{"formula": "AlB2-type ZrB2", "sg": "P6/mmm, #191", "xc": "WC", "electronic DOS in a window of about ±0.4 eV centered on the Fermi energy [states/eV per atom]": 0.102}
{"formula": "B-V2O5", "case": "point defect C_O (site 1 of 3), 10% C substitution", "xc": "SCAN", "theoretical largest energy gap near the Fermi level [eV]": 0.276, "theoretical energy gap between occupied and unoccupied states [eV]": 0.276, "expt.": "undoped V2O5 (orthorhombic, Pmmn): band gap = 2.24 eV (semiconducting state, below transition temperature)"}
{"formula": "LaPt4Ge12", "sg": "Im-3", "case": "neutral C interstitial, 34-atom cell", "xc": "GGA-PBEsol", "electronic DOS in a window of about ±0.4 eV centered on the Fermi energy [states/eV per atom]": 0.376}
{"formula": "BaGa2O4", "sg": "Cc, #9", "case": "point defect Al_Ga (site 1 of 2), site fraction 1/8", "xc": "SevenNet-0 (machine-learned potential)", "ΔE_sub [eV]": -2.8}
{"formula": "Pd3Al", "sg": "I4/mcm, #140", "case": "point defect Sn_Al, site fraction 1/8", "xc": "HSE", "electronic DOS in a window of about ±0.4 eV centered on the Fermi energy [states/eV per atom]": 0.322}
{"formula": "CaRhGeSi2", "sg": "I4mm, #107", "xc": "PET-OMAD-S (machine-learned potential)", "volume [A^3/atom]": 17}
{"formula": "CrRh2Te4", "sg": "C2/m, #12", "xc": "r²SCAN", "electronic DOS in a window of about ±0.2 eV centered on the Fermi energy [states/eV per atom]": 0.424, "spin polarisation of the electronic states near the Fermi level [%]": 25.64, "maximum local spin moment [μ_B]": 3.476}
{"formula": "YSO", "sg": "Cmce", "case": "neutral O vacancy, 36-atom cell", "xc": "r²SCAN", "theoretical energy gap between occupied and unoccupied states [eV]": 0.526}
{"formula": "Al3As2Sb", "sg": "Pm, #6", "case": "neutral point defect v_As (site 3 of 4), 48-atom cell, μi = μi(pure element)", "xc": "PET-OMat-S+D3(BJ) (machine-learned potential)", "formation energy [eV]": 3.7}
{"formula": "FeCo2Ni(11-20) slab", "sg": "R3m, #160", "case": "4.9 Å slab", "xc": "r²SCAN", "electronic DOS in a window of about ±0.2 eV centered on the Fermi energy [states/eV per atom]": 0.721, "spin polarisation of the electronic states near the Fermi level [%]": -51.83, "maximum local spin moment [μ_B]": 3.254}
{"formula": "YAgSSe", "sg": "P21, #4", "xc": "GGA-PBEsol", "bulk modulus B [GPa]": 64}
{"formula": "Ag3TeS3", "sg": "P21/m", "xc": "r²SCAN", "lattice parameter a [Å]": 8.083, "length of lattice vector b [Å]": 4.871, "c-axis length [Å]": 8.353, "ρ_calc [g/cm3]": 5.583, "mean nearest-neighbour (NN) spacing [Å]": 2.503, "β (conventional cell) [degrees]": 98.09}